Computed values

DFT-PBEsol predicts that Ta-site Ga impurity at the edge dislocation (b = 1/2⟨111⟩) in Ta [Im-3m] (slip vector 1/2⟨111⟩ on (110), line sense along ⟨112⟩, one defect per 8.0 Å of dislocation length) has a distance from Ga to its nearest atom (in the bulk) of 2.85 Å and a Löwdin charge of Ga (in the bulk) of -0.78 e.